Simulation summary

[r2SCAN+rVV10 with HSE06 band edges] hexagonal molybdenum ditelluride (0001)/trigonal lanthanum oxide (0001) heterostructure: barrier height for holes going from MoTe2 to La2O3 = 1.41 eV, barrier height for electrons going from La2O3 to MoTe2 = -2.65 eV
[hybrid DFT (HSE06)] silicon(110)/SiGe(110) heterostructure (remark: not checked against measurements): barrier height for holes going from Si to SiGe = -0.45 eV, barrier height for electrons going from SiGe to Si = -0.35 eV [experimental value: the interface of Si with Si0.5Ge0.5: valence band offset 360 meV (Si0.5Ge0.5's edge is the higher, film, strained, on unstrained Si (y = 0), error 60 meV, in situ x-ray photoemission), conduction band offset 130 meV (Si0.5Ge0.5's edge is the higher, film, strained, on Si0.75Ge0.25 buffer, error 60 meV, in situ x-ray photoemission)]